DFT results

Cd_Al (site 1 of 5) in Ga₃Al₅N₇P in P3m1 (1 in 15) was studied in DFT-PBEsol (remark: doubtful), where its total spin moment per cell equals 0.119 μB and its largest on-site spin moment equals 0.024 μB.